When the (11-20) surface of hexagonal potassium chromite [P63/mmc] (4.6 Å film) is calculated with HSE06 (remark: not the ground state), the surface energy is 1.24 J/m².